With DD-r2SCANH with spin-orbit coupling, we obtain for barium indium oxide (Ba3In2O6) in I4/mmm an excess of the least direct gap over the band gap by DD-r2SCANH of 0.73 eV.

Calculations on AgCu2PS4 in Pmn21 with DD-r2SCANH with spin-orbit coupling yield an excess of the least direct gap over the band gap by DD-r2SCANH of 0.15 eV.

With DD-r2SCANH with spin-orbit coupling, we obtain for downeyite (selenious anhydride) an excess of the least direct gap over the band gap by DD-r2SCANH of 0.25 eV.

Calculations on stannite Cu2CdSiTe4 in I-42m with DD-r2SCANH with spin-orbit coupling yield an excess of the least direct gap over the band gap by DD-r2SCANH of 0.04 eV.

With DD-r2SCANH with spin-orbit coupling, we obtain for Sc2ZrO5 in Pnma an excess of the least direct gap over the band gap by DD-r2SCANH of 0.00 eV.

Calculations on stannite CuZn2InS4 in I-42m with DD-r2SCANH with spin-orbit coupling yield an excess of the least direct gap over the band gap by DD-r2SCANH of 0.00 eV.

With DD-r2SCANH with spin-orbit coupling, we obtain for scandium indium sulfide (ScInS3) in Fddd an excess of the least direct gap over the band gap by DD-r2SCANH of 0.21 eV.

Calculations on langasite-type strontium niobium gallium silicate with DD-r2SCANH with spin-orbit coupling yield an excess of the least direct gap over the band gap by DD-r2SCANH of 0.08 eV.

With DD-r2SCANH with spin-orbit coupling, we obtain for calcite-type InBO3 in R-3c an excess of the least direct gap over the band gap by DD-r2SCANH of 0.50 eV.

Calculations on Cs3(CO3)F in R-3c with DD-r2SCANH with spin-orbit coupling yield an excess of the least direct gap over the band gap by DD-r2SCANH of 0.00 eV.

Calculations on CaTe3O8 in P4_2/m with DD-r2SCANH with spin-orbit coupling yield an excess of the least direct gap over the band gap by DD-r2SCANH of 0.06 eV.

Calculations on gold indium selenide (AuInSe2) in I-42m with DD-r2SCANH with spin-orbit coupling yield an excess of the least direct gap over the band gap by DD-r2SCANH of 0.34 eV.

Calculations on ordered MoTe0.5Se1.5 in P3m1 with DD-r2SCANH with spin-orbit coupling yield an excess of the least direct gap over the band gap by DD-r2SCANH of 0.15 eV.

With DD-r2SCANH with spin-orbit coupling, we obtain for MgBe2Te3 in Cmc21 an excess of the least direct gap over the band gap by DD-r2SCANH of 0.16 eV.

With DD-r2SCANH with spin-orbit coupling, we obtain for ordered Cd0.25Zn0.75S in P-43m an excess of the least direct gap over the band gap by DD-r2SCANH of 0.00 eV.

With DD-r2SCANH with spin-orbit coupling, we obtain for TlTeF5 in Pnma an excess of the least direct gap over the band gap by DD-r2SCANH of 0.29 eV.

Calculations on AlSiTe3 in P-31m with DD-r2SCANH with spin-orbit coupling yield an excess of the least direct gap over the band gap by DD-r2SCANH of 0.14 eV.

With DD-r2SCANH, we obtain for Al4CO4 in Cmc21 an excess of the least direct gap over the band gap by DD-r2SCANH of 0.15 eV.

With DD-r2SCANH with spin-orbit coupling, we obtain for yttrium zirconium oxide (Y4Zr3O12) in P1 an excess of the least direct gap over the band gap by DD-r2SCANH of 0.10 eV.

With DD-r2SCANH with spin-orbit coupling, we obtain for β-silver gallate an excess of the least direct gap over the band gap by DD-r2SCANH of 0.08 eV.

Calculations on lead tin oxide (PbSnO4) in I-4 with DD-r2SCANH with spin-orbit coupling yield an excess of the least direct gap over the band gap by DD-r2SCANH of 0.00 eV.

Calculations on CaAlSiO4F in C2/c with DD-r2SCANH yield an excess of the least direct gap over the band gap by DD-r2SCANH of 0.00 eV.

With DD-r2SCANH with spin-orbit coupling, we obtain for silver cadmium aluminum telluride (AgCdAlTe3) in I-42d an excess of the least direct gap over the band gap by DD-r2SCANH of 0.00 eV.

With DD-r2SCANH with spin-orbit coupling, we obtain for hexagonal yttrium indate in P6_3cm an excess of the least direct gap over the band gap by DD-r2SCANH of 0.29 eV.